First-principles data

* Hf0.5Zr0.5O2 with the monoclinic P21/c structure, Ho acceptors on 6.25% of the cation sublattice, O-site vacancies (1.56%) providing charge compensation, zero stress, one Hf15Zr15Ho2O63 special quasirandom structure (SQS): DFT-LDA (remark: not checked against measurements) energy relative to the polar o-phase (Pca2_1) -33.0 meV per formula unit